Within r²SCAN, an As vacancy near the Al$_{2}$O$_{3}$/cation-terminated In$_{0.5}$Ga$_{0.5}$As(001) interface (7.9 Å deep in In$_{0.5}$Ga$_{0.5}$As, from interface 1 at its cation-terminated top (001) face bordering Al$_{2}$O$_{3}$) (remark: one site in one model; one charge is only metastable; the same calculation in HSE06 missed its lab check) is found to have an energy of the +1/0 transition level relative to the valence-band edge of In$_{0.5}$Ga$_{0.5}$As of 0.49 eV, an energy of the +1/-1 transition level relative to the valence-band edge of In$_{0.5}$Ga$_{0.5}$As of 0.47 eV, an energy of the 0/-1 transition level relative to the valence-band edge of In$_{0.5}$Ga$_{0.5}$As of 0.45 eV and an energy of the -1/-2 transition level relative to the valence-band edge of In$_{0.5}$Ga$_{0.5}$As of 0.86 eV. Within TASK, a vacant As site close to the coherent, pseudomorphic In$_{0.5}$Ga$_{0.5}$As/InP(001) interface (d$_{int}$ = 6.6 Å in In$_{0.5}$Ga$_{0.5}$As (interface #1), 1NN shell: 2 Ga, 2 In) (remark: one site in one model; not converged with the cell's size; the same calculation in HSE06 missed its lab check) is found to have an energy of the +1/-1 transition level relative to the valence-band edge of In$_{0.5}$Ga$_{0.5}$As of 0.68 eV.